Simulation summary

When Ga3B3N5P [P3m1] is calculated with rev-vdW-DF2, the V/N is 10 Å^3/atom.